DFT results

scalar-relativistic Hartree-Fock run on an isolated pair of neutral Si and Br atoms, lowest electronic state found, classical scattering by the repulsive part of the potential, by centre-of-mass energy (remark: not checked against measurements) finished: elastic momentum-transfer cross section Q_m at 100 eV = 3.71 Å², elastic momentum-transfer cross section Q_m at 300 eV = 2.07 Å², elastic momentum-transfer cross section Q_m at 1000 eV = 1.02 Å², elastic momentum-transfer cross section Q_m at 3000 eV = 0.470 Å²